Calculated properties

PET-MAD-S 1.6 (machine-learned potential) run on ScTiIr [P-62m] finished: formation energy = -0.80 eV/atom
PET-OMat-S+D3(BJ) (machine-learned potential) run on Ba₄Cu₄TeSSe₄ [P-1] finished: Debye temperature ΘD from the average sound velocity = 207.6 K
HISS run on Li₂NiO₆I [R3], Va(Li)× defect (6-fold site), 40-atom host supercell finished: total spin magnetic moment of the cell = 3 Bohr magnetons, maximum site-projected spin moment = 1.067 Bohr magnetons
DFT-r2SCAN run on Ti5Sn4 [P63/mcm], neutral Ti vacancy (7-fold site), 36-atom cell finished: average outward relaxation of the first-neighbor shell around the defect = -0.103 Å, maximum change in position of a host atom = 0.240 Å
rSCAN run on LaYGa₂O₆ [R32] finished: cell volume per atom = 11.5 A^3/atom
DFT-PBEsol run on (010) monoclinic wolframite-type copper(II) tungstate surface, 5.5 Å slab (remark: not the ground state) finished: E_surf = 0.32 J/m^2
DFT-PBEsol run on Ni₆AuCu₂Sn₃ [I4/mmm], Sn(Cu)× defect, 24-atom host supercell finished: mean density of states in a window of roughly ±0.4 eV centred on EF = 0.523 states/eV per atom
DFT-PBEsol run on HfPdNiAl [P-3m1] finished: formation energy = -0.74 eV/atom